Simulation summary

ordered InP0.25Sb0.75 in I-42m by CAM-B3LYP => calculated E_gap 2.4 eV
AlTi4C2N3 in R3m by r2SCAN => volume per atom 10 Å³/atom
ordered Ga0.2In0.6Al0.2N in R3m by PBEsol => lowest zone-centre optic mode frequency (negative when imaginary) 54.51 cm^-1
Ga3BPAs2Sb in P1 by LAK (remark: doubtful: it includes the strain energy of another functional's geometry) => formation energy -0.2 eV/atom
In3PAsSb in Pm, [100] axis strained uniaxially by -3.6% by r2SCAN (remark: doubtful) => extinction coefficient k at 589 nm 0.988
barium strontium mercury germanide (BaSrHgGe) in F-43m by BEEF-vdW => lowest zone-centre optic mode frequency (negative when imaginary) 58.78 cm^-1
Ni2AuZn in P4/mmm, at 2.5 GPa by PBEsol => lattice parameter a 3.742 Å, lattice parameter c 3.568 Å, density ρ 12.62 g/cm^3, ⟨dNN⟩ 2.585 Å, shortest Ni–X distance (X in the first shell) 2.585 Å, longest Ni–X distance (X = first-shell neighbor) 2.646 Å
Ni-Cu-Al compound Ni2CuAl4 in I4/mmm by r²SCAN+rVV10 => calculated E_gap 0.0 eV
manganese sulfide (Mn2S3) in R-3c, at 6 gigapascals by r²SCAN+SOC => magnetic moment 0.0 μB/atom
FePt2Ag in P4/mmm by LDA => μ_orb of the most magnetic element 0.075 Bohr magnetons
LaMn2 in Fd-3m by HSE06 (remark: not the ground state; doubtful; without LO-TO splitting) => highest Γ-point phonon frequency 164 cm^-1
Ba2Al3GaO8 in P3 by LDA => calculated E_gap 3.6 eV
C12H12Sb2S2 in P-1, at 3 gigapascals by HSE06+D3 => density ρ 2.528 g/cm^3, ⟨dNN⟩ 1.243 Å, average distance from the Sb site to its 2 nearest neighbors 2.047 Å
A15 SnV3 in Pm-3n, -1.5% (111) biaxial strain by rev-vdW-DF2 (remark: doubtful: the average over energy may be far from the value at the Fermi level itself, and can even change the other way) => average DOS within approximately ±0.2 eV of the Fermi level 1.514 states/eV per atom
Ga2AlB2N5 in R3m by PET-MAD-S 1.6 (machine-learned potential) => volume per atom 9 Å³/atom
CdSn2O2Cl2 in C2/m by r²SCAN+rVV10 => formation energy -1.4 eV/atom